Si (space group P6₃/mmc), hexagonal-diamond structure, in shear on (10-10) along [-12-10], other stresses relaxed | RPBE | shear component of the Cauchy stress at an imposed shear strain of 1.4% 0.94 GPa | shear component of the Cauchy stress at an imposed shear strain of 3.5% 2.30 GPa | shear component of the Cauchy stress at an imposed shear strain of 7% 4.46 GPa | shear component of the Cauchy stress at an imposed shear strain of 10.5% 6.21 GPa | shear component of the Cauchy stress at an imposed shear strain of 14% 7.71 GPa | shear component of the Cauchy stress at an imposed shear strain of 17.5% 8.83 GPa
AlP (space group F-43m), in shear on (111) along [11-2], other stresses relaxed | RPBE | shear component of the Cauchy stress at an imposed shear strain of 42% 6.68 GPa | shear component of the Cauchy stress at an imposed shear strain of 45.5% 6.42 GPa